First-principles data

Q: What does r2SCAN+rVV10//rev-vdW-DF2 give for the reaction Mo(CH2CHCH2)Cp(CO)2* + O* → Mo(CH2CHCH2)(CO)2* + cyclo[CH(O)CHCHCHCH]* on Mo(111) (remark: the same calculation in rev-vdW-DF2 missed its lab check; the barrier may be far too high, as the path may not begin at the reactant's lowest pose; only an estimate, as no saddle converged)?
A: The E_act vs. separately adsorbed reactants is 2.14 eV.